Simulation summary

Ti2Ta2C3 (space group C2/m), C migration by the interstitial mechanism, path: the easiest that leads in all three directions; r²SCAN on a learned potential's paths; migration barrier E_m for 3D percolation 4.70 eV
tausonite (TiSrO3), diffusion of interstitial Sr, ion charge: 2, path: the easiest that leads in all three directions; r²SCAN on a learned potential's paths; migration barrier E_m for 3D percolation 1.75 eV
Mo3LiRbO10 (space group Pnma), Li vacancy hopping, ion charge: 1, path: the easiest that leads in all three directions; r²SCAN on a learned potential's paths; migration barrier E_m for 3D percolation 1.36 eV
Ca2Pt2Al (space group C2/c), Ca migration by the interstitial mechanism, path: the easiest that leads in all three directions; r²SCAN on a learned potential's paths; migration barrier E_m for 3D percolation 0.20 eV
Pb2Ti3O8 (space group C2/m), O migration by the vacancy mechanism, charge: -2, path: the easiest that leads in all three directions; r²SCAN+rVV10 on a learned potential's paths; migration barrier E_m for 3D percolation 2.21 eV
α-PbO, Pb vacancy hopping, ion charge: 2, path: the easiest that leads in all three directions; r²SCAN+rVV10 on a learned potential's paths; migration barrier E_m for 3D percolation 2.09 eV
Ti7Ca2O16 (space group R-3), O vacancy hopping, ion charge: -2, path: the easiest that leads in all three directions; r²SCAN on a learned potential's paths; migration barrier E_m for 3D percolation 2.35 eV
YB4 (space group P4/mbm), B vacancy hopping, path: the easiest that leads in all three directions; r²SCAN on a learned potential's paths; migration barrier E_m for 3D percolation 1.69 eV
cubic inverse perovskite Ca3GeO, diffusion of interstitial Ca, ion charge: 2, path: the easiest that leads in all three directions; r²SCAN on a learned potential's paths; migration barrier E_m for 3D percolation 0.36 eV
TiZr2N (space group Immm), N vacancy hopping, path: the easiest that leads in all three directions; r²SCAN on a learned potential's paths; migration barrier E_m for 3D percolation 2.55 eV
Cu2SrO3 (space group Cmmm), Sr vacancy hopping, ion charge: 2, path: the easiest that leads in all three directions; r²SCAN on a learned potential's paths; migration barrier E_m for 3D percolation 3.74 eV
GaAg2La3 (space group P4/mmm), La vacancy hopping, path: the easiest that leads in all three directions; r²SCAN on a learned potential's paths; migration barrier E_m for 3D percolation 0.76 eV